First-principles data

PBEsol run on TiSi2O6 (#162) finished: low-frequency dielectric constant = 28.5
PBEsol run on Mg2Zn3O5 (#44) finished: low-frequency dielectric constant = 8.1
r2SCAN run on SrPtO3 (#63) finished: low-frequency dielectric constant = 11.9
PBEsol run on AlSiCN (#156), (0001) plane strained biaxially by -1.2% finished: low-frequency dielectric constant = 9.8
PBEsol run on RbAgC2 (#123) finished: low-frequency dielectric constant = 6.1
r2SCAN run on zinc-blende magnesium telluride finished: low-frequency dielectric constant = 7.3 [lab value: MgTe (β, wurtzite, P63mc): static permittivity 6.1]
r2SCAN run on RbKNa2SeS (Imm2) finished: low-frequency dielectric constant = 8.5
r2SCAN run on SbInS3 (R3c) finished: low-frequency dielectric constant = 21.8